Formula, Space group, System, Theory, Remark, Result
P-3m1 MgBr2(0001) on P63/mmc MoSe2(0001), -, -, r2SCAN+rVV10 with HSE06 band edges, -, E_v(film) - E_v(substrate) -2.54 eV; E_c(film) - E_c(substrate) 1.51 eV
orthorhombic LaNiC2, Amm2, -, r²SCAN, -, shear modulus 83 GPa; Young's modulus 207 GPa
"cubic CsF(100)/trigonal BaZnO2(10-12), coincidence cell 2", -, -, r2SCAN+rVV10, -, work of separation (WoS) 0.490 J/m^2; minimum distance across the interface d_min 2.61 Å; interfacial dipole shift -0.878 eV
cubic CaO(100)/trigonal Te(10-10) interface, -, -, r2SCAN+rVV10 with HSE06 band edges, -, E_v(film) - E_v(substrate) -1.19 eV; E_c(film) - E_c(substrate) 3.71 eV
ErAs on a CdSe(10-10) substrate, -, -, r2SCAN with HSE06 band edges, this method failed a lab check: a barrier's change between two contacts on one III–V crystal; this method failed a lab check: a barrier's change between two nitrides or other such compounds on Si or Ge; 4f levels left out, Schottky barrier to the conduction band -0.390 eV; Schottky barrier to the valence band 1.80 eV
R-3m Y2C(0001) on P-3m1 TiSe2(0001), -, -, r2SCAN+rVV10, -, work of separation (WoS) 3.16 J/m^2; minimum distance across the interface d_min 2.95 Å; contact potential -1.42 eV
cubic BaO(100)/TiO2(112) (I41/amd) interface, -, -, r2SCAN+rVV10 with HSE06 band edges, -, E_v(film) - E_v(substrate) 2.97 eV; E_c(film) - E_c(substrate) 2.61 eV
ThHf6ZrO16, P-42m, (101) surface, r²SCAN, -, surface energy per unit area 1.3 J/m^2
"cubic KMgF3(100)/defect chalcopyrite ZnIn2Se4(001) interface, coincidence cell 2", -, -, r2SCAN+rVV10 with HSE06 band edges, -, E_v(film) - E_v(substrate) -4.47 eV; E_c(film) - E_c(substrate) 3.51 eV
P63/mmc Ta2GaC(0001) on R-3c GaF3(01-12), -, -, r2SCAN+rVV10, this method failed a lab check: work of separation, work of separation (WoS) 1.87 J/m^2
orthorhombic NaAlF4(010)/orthorhombic Bi2TeO6(010), -, -, r2SCAN+rVV10, -, work of separation (WoS) 0.431 J/m^2; minimum distance across the interface d_min 2.32 Å; interfacial dipole shift -1.01 eV
body-centered tetragonal In(101)/zircon-type ZrSiO4(100), -, -, r2SCAN+rVV10, -, minimum distance across the interface d_min 2.37 Å; interfacial dipole shift -0.223 eV
"Fm-3m Ir(100) on F-43m ZnS(100), fit 2", -, -, r2SCAN+rVV10, this method failed a lab check: work of separation, work of separation (WoS) 2.83 J/m^2
trigonal BeF2(10-10)/rhombohedral AlF3(01-12), -, -, r2SCAN+rVV10, -, work of separation (WoS) 2.08 J/m^2; minimum distance across the interface d_min 1.55 Å; interfacial dipole shift -1.10 eV
Fe(110) on Hf-ended SrHfO3(101) (orthorhombic perovskite structure), -, -, r2SCAN+rVV10, this method failed a lab check: a work of adhesion's change between two substrates, interfacial cleavage energy 1.88 J/m^2; work of adhesion (lesser of the work of separation and twice the metal surface energy) 1.88 J/m^2; θ_c 110 deg
cubic Si(110)/monoclinic Lu2WO6(001), -, -, r2SCAN+rVV10, -, work of separation (WoS) 2.03 J/m^2; minimum distance across the interface d_min 1.67 Å; interfacial dipole shift 1.44 eV
Hf(0001) coating on MgO(001) (rock salt structure), -, -, r2SCAN+rVV10 with HSE06 band edges, -, Schottky barrier to the conduction band 2.42 eV
cubic CdF2(110)/cubic MgSe2(110), -, -, r2SCAN+rVV10, -, work of separation (WoS) 1.21 J/m^2; minimum distance across the interface d_min 2.01 Å; interfacial dipole shift -2.03 eV
"hexagonal ScB2(0001)/hexagonal AlN(0001)B, coincidence cell 2", -, -, r2SCAN+rVV10, -, minimum distance across the interface d_min 2.42 Å; interfacial dipole shift 0.291 eV
"trigonal Ta2C(0001)/hexagonal GaN(0001)A contact, coincidence cell 2", -, -, r2SCAN+rVV10 with HSE06 band edges, this method failed a lab check: a barrier's change between two metals on one substrate, Schottky barrier to the conduction band 1.02 eV; Schottky barrier to the valence band 2.18 eV
Fd-3m CoCr2O4(100) on P63mc InN(11-20), -, -, r2SCAN+rVV10, -, work of separation (WoS) 2.47 J/m^2; minimum distance across the interface d_min 1.91 Å; interfacial dipole shift 1.16 eV
a-Al2O3/AuCa interface, -, -, r²SCAN, a learned potential made the glass; this method failed a lab check: effective work function on HfO₂, effective metal work function 3.34 eV
CsCl-type PrCd(110)/cubic AlSb(110), -, -, r2SCAN+rVV10, -, minimum distance across the interface d_min 2.79 Å; interfacial dipole shift -0.745 eV
"γ′-Cu3Al(001)/hexagonal AlN(11-20), coincidence cell 2", -, -, r2SCAN+rVV10, -, minimum distance across the interface d_min 1.91 Å; interfacial dipole shift 0.457 eV